First-principles data

Crystal, Symmetry, Case, Method, Remark, Formation enthalpy [eV/atom]
WMoN₂, "P3m1, #156", -, PET-OMat-S (machine-learned potential), -, -0.39
CoNi₂Sn₂S₂, "C2/m, #12", -, SevenNet-l3i5 (machine-learned potential), -, -0.38
Bi₄SSe₅, "C2/m, #12", "2D sheet, number of layers: 1", LDA, doubtful: it includes the strain energy of another functional's geometry, -0.32
TaNbP₂, "Pc, #7", -, MACE-MPA-0 (machine-learned potential), -, -0.92
Li₄Si₃GeO₁₀, "P1, #1", -, LDA, -, -2.76
monoclinic AlNbO₄, -, -, MACE-MPA-0 (machine-learned potential), -, -2.95
Ba2TiSnO6, Fm-3m, -, MACE-MPA-0+D3(BJ) (machine-learned potential), -, -2.89
B₄Al₄P₆SbAs, "Imm2, #44", -, PET-OMAD-S+D3(BJ) (machine-learned potential), -, -0.10
TiAl₃O₆, "R3, #146", -, r2SCAN, doubtful: it includes the strain energy of another functional's geometry, -3.24
Ba₃Ti₂SnO₉, "Cmmm, #65", -, r2SCAN, doubtful: it includes the strain energy of another functional's geometry, -3.10
GeSiO4, I41md, -, TPSS, doubtful: it includes the strain energy of another functional's geometry, -2.23
AlNbN₂Br₂, "Pm, #6", -, SevenNet-l3i5 (machine-learned potential), doubtful: it includes the strain energy of another functional's geometry, -0.80
Ta₂NbVO₁₀, "Pm, #6", -, PBE, -, -2.63
Zn₂InGaAl₂O₈, "C2/m, #12", -, LDA, -, -2.38
Au₅CuSn₆, "R3̄, #148", -, PET-OMAD-S (machine-learned potential), -, -0.18
Al₅InPAs₅, "Pm, #6", -, r2SCAN, -, -0.59
HfZrO₄, "P2₁, #4", -, PBE, -, -3.44
In₃Al₂As₄Sb, "Cm, #8", -, PET-OMat-S (machine-learned potential), -, -0.27
Ta₃CN₂, "Amm2, #38", -, PBEsol, -, -1.02
Ga₂CO, "P3m1, #156", -, r2SCAN, doubtful: it includes the strain energy of another functional's geometry, -0.57
Ni₃AgCu₂Sn₂, "Cmmm, #65", -, r2SCAN, -, 0.01
SnSiC2, Imm2, -, PET-MAD-S 1.6 (machine-learned potential), -, 0.77
Ru₃Ni, "Pmmm, #47", -, PBE, doubtful: it includes the strain energy of another functional's geometry, 0.15
LiZnPTeSe₃, "P1, #1", -, optB86b-vdW, doubtful: it includes the strain energy of another functional's geometry, -0.40